Q: What does RPBE ΔSCF on r²SCAN+rVV10 geometries give for a surface Mo atom (bonded to 10 Mo, and to C of the adsorbate; level with the adsorbate-free surface's top heavy atom; one of 3 alike) beside intact adsorbed CH3 on Mo(110) (clean surface) (coverage 0.89 per nm²)?
A: The Mo 3d5/2 BE (vs. EF, one-point calibration to experiment) is 227.74 eV and the Mo 3d5/2 binding energy shift relative to the substrate peak is -0.15 eV.

Q: What does r²SCAN ΔSCF on r²SCAN+rVV10 geometries give for a Mo atom (bonded to 2 O and 2 Cl, and to 2 C of the surface) of intact adsorbed MoO2Cl2 on clean diamond(100)-(2×1) surface with symmetric dimers (coverage 0.99 per nm²) (remark: its lab check passed, but had no case like this; partly dissociated, with a bond stretched by over 18%; its calibration, in a metal, may not carry over; less sure, as electrons probably drifted into a level that the hole pulls down; less sure for a transition metal in a compound)?
A: The Mo 3d5/2 BE (vs. E_vac of the adsorbate-free surface, one-point calibration to experiment) is 236.28 eV.